Crystal & Symmetry & Case & Functional & Remark & Result \\
\hline
Cu$_2$HgSiS$_4$ & Pmn2$_1$, No. 31 & In$_{Hg}$, site fraction 1/4 & DFT-LDA & doubtful: it includes the strain energy of another functional's geometry & substitutional energy 0.13 eV \\
MgZn$_2$Se$_3$ & I$\bar{4}$m2, No. 119 & Cu$_{Mg}$, doped with 20% copper & r2SCAN meta-GGA & - & a 4.036 angstrom; c-axis lattice parameter 17.32 angstrom; average nearest-neighbor distance at the 4-coordinate dopant site 2.419 angstrom; change in average atomic volume -1.568 % \\
(001)-oriented RuZnO$_4$ surface & P2/c, No. 13 & 10.0 Å slab & r2SCAN meta-GGA & - & surface formation energy 1.01 J m⁻² \\
(010)-oriented Zr$_2$CoGa surface & P2$_1$/m, No. 11 & 5.6 Å slab & vdW-DF3-opt2 & - & N(E) within ~0.2 eV of E$_F$ 1.075 states/eV per atom \\